{"compound": "TiPdTe4", "space_group": "P-3m1", "system": "neutral Te-on-Pd antisite, 24-atom cell, from the pure elements", "method": "r2SCAN+rVV10", "formation energy [eV]": 1.93}
{"compound": "Hf2V2C3N", "space_group": "Pmmm", "system": "H_i^{0}, 32-atom simulation cell", "method": "r2SCAN+SOC", "density of states within about 0.4 eV of the Fermi energy [states/eV per atom]": 0.466}
{"compound": "Ca4Sn2N", "system": "(001) slab, approximately 7 Å thick, indexed in the ordered unit cell, with Sr on the outermost Ca sites", "method": "DFT-PBEsol", "computed E_gap [eV]": 0.00}
{"compound": "Ca8PtIn2", "space_group": "P-1", "system": "Ag_In, substituted fraction x = 1/6", "method": "hybrid DFT (HSE06)", "remark": "doubtful: it includes the strain energy of another functional's geometry", "substitutional energy [eV]": 0.89}
{"compound": "Sr3Cu2In4", "space_group": "C2/m", "method": "PET-MAD-S 1.6 (machine-learned potential)", "remark": "without LO-TO splitting", "maximum zone-center phonon frequency (no LO-TO splitting) [cm-1]": 154}
{"compound": "MgSc3Ir2", "system": "(110) slab, around 9 Å in thickness, indices relative to the ordered structure's axes", "method": "DFT (LDA)", "workfunction [eV]": 3.26}
{"compound": "WSi4C5", "space_group": "P3m1", "system": "Ga_Si (site 2 of 4), substituted fraction x = 1/16", "method": "DFT (r2SCAN)", "lattice parameter along the a axis [Å]": 3.105, "c-axis lattice parameter [Å]": 13.14, "mean distance between the dopant and its 4 nearest neighbours [Å]": 1.991, "volumetric strain based on volume per atom [%]": 1.083}
{"compound": "Ag2TaNbO6", "space_group": "P4/mmm", "method": "hybrid DFT (HSE06)", "computed E_gap [eV]": 3.07}